First-principles data

rev-vdW-DF2 run on pristine m-HfO2(-111), ordered monolayer of the sulfonic acid C18H38O3S (R-SO3H → RSO3* + H*, R = octadecyl, H* on a surface anion), 2.29 × 10¹⁴ molecules/cm², 1 per cell (remark: not checked against measurements) finished: monolayer formation energy per molecule from the uncoated substrate and the vapor (negative values favorable) = -4.60 eV, monolayer formation energy per unit area from the uncoated surface and the gas (negative if favourable) = -10.5 eV/nm²
optB88-vdW on rev-vdW-DF2 geometries run on pristine (101) face of TiO2 in the anatase structure, ordered monolayer of the thiol C11H22S (R-SH → RS* + H*, R = undec-10-enyl, H* on a surface anion), 3.45 × 10¹⁴ molecules/cm², 2 per cell (remark: not checked against measurements; protons moved, so the layer isn't quite the equation's product) finished: monolayer formation energy per molecule from the uncoated substrate and the vapor (negative values favorable) = -1.99 eV
BEEF-vdW on rev-vdW-DF2 geometries run on pristine Mo(110), ordered monolayer of the amine C10H6F17N (R-NH2 → RNH2*, R = 1H,1H,2H,2H-perfluorodecyl), 2.38 × 10¹⁴ molecules/cm², 1 per cell (remark: not checked against measurements) finished: monolayer formation energy per molecule from the uncoated substrate and the vapor (negative values favorable) = -1.75 eV, Φ_bare = 4.79 eV
BEEF-vdW on rev-vdW-DF2 geometries run on bare Cu(111), ordered monolayer of the phosphonic acid C18H39O3P (R-PO(OH)2 → RPO3H* + ½ H2, R = octadecyl), 4.55 molecules per nm², 1 per cell (remark: not checked against measurements) finished: monolayer formation energy per molecule from the uncoated substrate and the vapor (negative values favorable) = -1.80 eV, Φ_bare = 4.97 eV
rev-vdW-DF2 run on pristine Co(0001), ordered monolayer of the alcohol C8H18O (R-OH → RO* + ½ H2, R = octyl), 4.76 × 10¹⁴ molecules/cm², 1 per cell (remark: not checked against measurements) finished: monolayer formation energy per molecule from the uncoated substrate and the vapor (negative values favorable) = -1.35 eV, monolayer formation energy per unit area from the uncoated surface and the gas (negative if favourable) = -6.4 eV/nm², Φ_bare = 5.23 eV
rev-vdW-DF2 run on pristine Ru(0001), ordered monolayer of the phosphonic acid C6H7O3P (R-PO(OH)2 → RPO3H* + ½ H2, R = phenyl), 3.17 × 10¹⁴ molecules/cm², 1 per cell (remark: not checked against measurements) finished: monolayer formation energy per molecule from the uncoated substrate and the vapor (negative values favorable) = -2.29 eV, monolayer formation energy per unit area from the uncoated surface and the gas (negative if favourable) = -7.3 eV/nm², Φ_bare = 5.38 eV
BEEF-vdW on rev-vdW-DF2 geometries run on pristine Au(111), ordered monolayer of the phosphonic acid C12H27O3P (R-PO(OH)2 → RPO3* + H2, R = dodecyl), 3.43 × 10¹⁴ molecules/cm², 1 per cell (remark: not checked against measurements; without the herringbone reconstruction) finished: monolayer formation energy per molecule from the uncoated substrate and the vapor (negative values favorable) = 0.83 eV, Φ_bare = 5.37 eV
rev-vdW-DF2 run on clean TiN(100) surface, ordered monolayer of the phosphonic acid C10H6F17O3P (R-PO(OH)2 → RPO3* + H2, R = 1H,1H,2H,2H-perfluorodecyl), 3.2 × 10¹⁴ molecules/cm², 2 per cell (remark: not checked against measurements) finished: monolayer formation energy per molecule from the uncoated substrate and the vapor (negative values favorable) = -3.74 eV, monolayer formation energy per unit area from the uncoated surface and the gas (negative if favourable) = -12.0 eV/nm², Φ_bare = 3.18 eV
optB88-vdW on rev-vdW-DF2 geometries run on pristine W(110), ordered monolayer of the phosphonic acid C10H6F17O3P (R-PO(OH)2 → RPO3H* + ½ H2, R = 1H,1H,2H,2H-perfluorodecyl), 3.54 × 10¹⁴ molecules/cm², 1 per cell (remark: not checked against measurements) finished: monolayer formation energy per molecule from the uncoated substrate and the vapor (negative values favorable) = -3.83 eV
optB88-vdW on rev-vdW-DF2 geometries run on α-SiO2(0001) (quartz) bearing 9.7 geminal Si-OH groups per nm², ordered monolayer of the silanetriol C6H8O3Si (O-H* + R-Si(OH)3 → O-Si(OH)2R* + H2O, R = phenyl), 3.25 × 10¹⁴ molecules/cm², 2 per cell (remark: not checked against measurements; the silanes aren't cross-linked) finished: monolayer formation energy per molecule from the uncoated substrate and the vapor (negative values favorable) = -0.88 eV
r²SCAN+rVV10 on rev-vdW-DF2 geometries run on bare monoclinic ZrO2(-111), ordered monolayer of the carboxylic acid C7H6O2 (R-COOH → RCOO* + H*, R = phenyl, H* on a surface anion), 4.51 molecules per nm², 2 per cell (remark: not checked against measurements) finished: monolayer formation energy per molecule from the uncoated substrate and the vapor (negative values favorable) = -2.45 eV
rev-vdW-DF2 run on bare monoclinic WO3(001), ordered monolayer of the thiol C18H38S (R-SH → RS* + H*, R = octadecyl, H* on a surface anion), 3.69 molecules per nm², 2 per cell (remark: not checked against measurements; protons moved, so the layer isn't quite the equation's product) finished: monolayer formation energy per molecule from the uncoated substrate and the vapor (negative values favorable) = -2.39 eV, monolayer formation energy per unit area from the uncoated surface and the gas (negative if favourable) = -8.8 eV/nm²
rev-vdW-DF2 run on pristine Ir(111), ordered monolayer of the thiol C4H10S (R-SH → RS* + ½ H2, R = butyl), 4.49 × 10¹⁴ molecules/cm², 2 per cell (remark: not checked against measurements; a thicker slab probably binds a little more strongly) finished: monolayer formation energy per molecule from the uncoated substrate and the vapor (negative values favorable) = -1.98 eV, monolayer formation energy per unit area from the uncoated surface and the gas (negative if favourable) = -8.9 eV/nm²
rev-vdW-DF2 run on bare wurtzite ZnO(10-10), ordered monolayer of the phosphonic acid C8H19O3P (R-PO(OH)2 → RPO3H* + H*, R = octyl, H* on a surface anion), 3.98 × 10¹⁴ molecules/cm², 2 per cell (remark: not checked against measurements; a proton has passed between the heads, so the equation gives their average form) finished: monolayer formation energy per molecule from the uncoated substrate and the vapor (negative values favorable) = -3.46 eV, monolayer formation energy per unit area from the uncoated surface and the gas (negative if favourable) = -13.8 eV/nm²
r²SCAN+rVV10 on rev-vdW-DF2 geometries run on pristine α-Al2O3(0001), ordered monolayer of the carboxylic acid C11H5F17O2 (R-COOH → RCOO* + H*, R = 1H,1H,2H,2H-perfluorodecyl, H* on a surface anion), 2.56 × 10¹⁴ molecules/cm², 1 per cell (remark: not checked against measurements) finished: monolayer formation energy per molecule from the uncoated substrate and the vapor (negative values favorable) = -3.19 eV
r²SCAN+rVV10 on rev-vdW-DF2 geometries run on pristine Pt(111), ordered monolayer of the thiol C18H38S (R-SH → RS* + ½ H2, R = octadecyl), 5 × 10¹⁴ molecules/cm², 1 per cell (remark: not checked against measurements) finished: monolayer formation energy per molecule from the uncoated substrate and the vapor (negative values favorable) = -2.99 eV, Φ_bare = 5.84 eV
BEEF-vdW on rev-vdW-DF2 geometries run on bare Cu2O(111), ordered monolayer of C6H6O (R-OH → RO* + H*, R = phenyl, H* on a surface anion), 3.23 molecules per nm², 1 per cell (remark: not checked against measurements; a non-stoichiometric surface may be more stable; includes a rearrangement of the surface) finished: monolayer formation energy per molecule from the uncoated substrate and the vapor (negative values favorable) = -1.03 eV